Computed values

* hydrogen-terminated silicon (111) surface (one H per topmost atom) after uptake of 5.2 HCl per square nanometer, recoil ejection of SiHCl2 from the surface, single trajectory, recoil energy 4.954 eV, whole SiHCl₂ group kicked along the outward surface normal, 1 Si–Si bond to the surface, group's Si atom 2.82 Å below the topmost atom, 1.15 nm² cell, 0 K: r2SCAN molecular dynamics kinetic energy of the SiHCl2 along the normal (at 346.19 fs) 0.08 eV, kinetic energy of the SiHCl2 along the normal (at 477.92 fs) 0.07 eV